Computed values

The etch step (*O)2SiF2 + HF(g) + NH3(g) → (*O)SiF3 + *OH + NH3(g) (HF breaking the Si-O back bond, with NH3 as the proton's relay; once the site has reacted with 1 HF) on amorphous SiO2 with 4.1 × 10¹⁴ F atoms/cm² (cleavage of the 1.60 Å bond of the Si initially coordinated by F at 1.56 and 1.57 Å and O at 1.60 and 1.60 Å, cell area 1.45 nm²) was studied in transition-state theory on HSE06-D3(BJ)//r2SCAN+rVV10 with a ωB97M-V cluster correction (remark: r2SCAN+rVV10 missed its lab check on barriers; one patch of a glass that a learned potential made; one site of one small amorphous model; the products lie above the transition state; the surface is metastable, as it has a lower form), where its common logarithm of the rate constant in s⁻¹ at 25 °C for barrier crossing from an intermediate equals 9.1, its common logarithm of the rate constant in s⁻¹ at 250 °C for barrier crossing from an intermediate equals 11.1 and its common logarithm of the rate constant in s⁻¹ at 600 °C for barrier crossing from an intermediate equals 12.2.
Within r2SCAN, S-doped SiGe (F-43m, 6.25% of Ge sites substituted, 1.5×10²¹ cm⁻³) (ordered alloy supercell, periodic charge-neutral doping, pristine r2SCAN lattice constants, SOC not included) (remark: not checked against measurements; its carriers are neither clearly free nor bound; the conduction band edge is ill-defined) is found to have a doping-induced energy shift of the bottom level of the split CB edge manifold of -0.323 eV, a Bloch spectral weight of the lowest-lying level of the split CB edge of 63 %, a doping-induced energy shift of the second level from the bottom of the split CB edge manifold of 0.256 eV and a CB-edge spectral weight in the 2nd-lowest split level of 30 %.
an unsupported (001) nanosheet of 6 cation layers taken from the Pbcn polymorph of TiO2 (isostructural with α-PbO2) (2×1 slab with HF adsorbed on both sides, 2 per 50 Å² on each, indexed to a 4.5 × 5.5 × 4.9 Å cell) was studied in r2SCAN+rVV10 (remark: not checked against measurements), where its ⟨q_Bader⟩ of cations in cation layer 1 (surface layer = 1, average of both faces) equals 2.34 e, its ⟨q_Bader⟩ of cations in cation layer 2 (surface layer = 1, average of both faces) equals 2.34 e and its ⟨q_Bader⟩ of cations in cation layer 3 (surface layer = 1, average of both faces) equals 2.35 e.
Within rev-vdW-DF2, CH3CH2OH* → CH3CHOH* + H* on Ir(111) with 2.5 nm⁻² of preadsorbed N,N'-dimethylacetamidinate (1.61 nm² cell, Me-amd: N,N'-dimethylacetamidinate) (remark: not checked against measurements) is found to have a reaction energy E_rxn, non-interacting separate adsorbates of 0.00 eV.